Computed values

formula, case, theory, remark, bulk-referenced ionization potential of the positively polarized surface [eV], ionization energy (IE) from the bulk VBM at the face with negative polarization charge [eV]
a free-standing (101) film of 8 cation layers cut from polar orthorhombic (Pca21) HfO2, "polar axis c, 1×2 cell, with 1 × (F⁻ added on the positive face and O replaced by F on the negative face) per 73 Å² cell", r2SCAN+rVV10, the same calculation in HSE06 missed its lab check; the k-mesh can miss a band edge, 6.43, 7.91